DFT results

Ta$_2$Nb$_2$SiC$_2$ (space group R3m) ((0001) biaxial strain, ε = +1.2%) was studied in PET-OMat-S (machine-learned potential), where its energy relative to the unstrained cell equals 3.169 meV/atom and its mean in-plane stress, positive in tension equals 2.913 GPa.
Within rVV10, antimony trichloride (SbCl$_3$) (space group P$\bar{3}$1m) is found to have a bulk modulus of 13 GPa.
Within PBEsol+DMFT, VSn2TaTe7Se (space group Pm) (at 8 GPa) is found to have a largest lasting moment of a d shell in the paramagnet of 0.966 μB, a largest instantaneous moment of a d shell of 2.122 μB and a mass enhancement of the quasiparticles of 1.439.
L12 Fe$_3$Ga (+2% [110] uniaxial strain, lateral dimensions fixed) was studied in PBEsol, where its density of states within about 0.2 eV of the Fermi level equals 0.472 states/eV per atom, its mean Fermi velocity equals 2.797 10⁵ m/s, its spin polarisation near the Fermi level equals -35.36 %, its largest spin moment on one atom equals 2.397 μB, its energy relative to the unstrained cell equals 4.060 meV/atom and its uniaxial stress, positive in tension equals 6.157 GPa. Experiment gives unstrained Fe3Ga (Fm-3m) an ordered moment of 1.5 μB (for Fe, 298 K, site A).
Sn$_4$Ge$_3$Si$_3$ (space group Imm2) ((001) biaxial strain, ε = -3%) was studied in PBEsol, where its density of states within about 0.2 eV of the Fermi level equals 0.118 states/eV per atom, its energy relative to the unstrained cell equals 15.98 meV/atom and its mean in-plane stress, positive in tension equals -3.155 GPa.
Within r²SCAN, HfZrB$_2$ (space group P4/mmm) is found to have a density of 8.393 g/cm³, a mean distance to the nearest neighbour of 2.433 Å, a lattice constant a of 3.440 Å, a lattice constant c of 4.869 Å and a mean distance from the B site to its 6 nearest neighbours of 2.433 Å.
Within LDA, AgAl$_2$Se$_4$ (space group P$\bar{4}$2m) (keeping the AgAl$_2$Te$_4$ lattice) is found to have an elastic constant C33 of 25.17 GPa, an elastic constant C44 of 16.38 GPa, a Poisson's ratio (Hill average) of 0.131, a longitudinal speed of sound in a polycrystal of 2.903 km/s, a transverse speed of sound in a polycrystal of 1.893 km/s and an elastic Debye temperature of 198.8 K.
Within PBEsol, LaNiO$_3$ (space group R$\bar{3}$c) ((0001) biaxial strain, ε = +1.5%) is found to have a density of states within about 0.2 eV of the Fermi level of 0.414 states/eV per atom, an energy relative to the unstrained cell of 4.290 meV/atom and a mean in-plane stress, positive in tension of 4.338 GPa.
Within optB88-vdW, V$_2$SiGe (space group Fm$\bar{3}$m) (external pressure of 12 GPa) is found to have a volume of 13 Å³/atom.
Li2BaCrO4 (space group I-42m) was studied in SCAN, where its calculated band gap equals 1.9 eV.
YSiNO2 (space group Imma) was studied in SevenNet-l3i5 (machine-learned potential), where its lowest optical phonon at the zone centre (negative if imaginary) equals -161.5 cm⁻¹.
Hg$_3$SSe$_2$ (space group P3m1) (+1% [0001] uniaxial strain) was studied in Stillinger-Weber (force field), where its energy relative to the unstrained cell equals 0.543 meV/atom and its uniaxial stress, positive in tension equals 0.645 GPa.